EuGe2 in Cmmm, (110) surface, ending in half a plane of Eu over Ge
functional: DFT-r2SCAN
isotropic surface stress f (tensile positive): 0.2 N/m